Calculated properties

With DD-r2SCANH with spin-orbit coupling, we obtain for orthorhombic BaCu2Se2 an excess of the least direct gap over the band gap by DD-r2SCANH of 0.00 eV.